Simulation summary

r²SCAN predicts that LaCoPO (P4/nmm) has a CIE L* of 64, an a* value of 3, a b* of 8 and a C* of 8.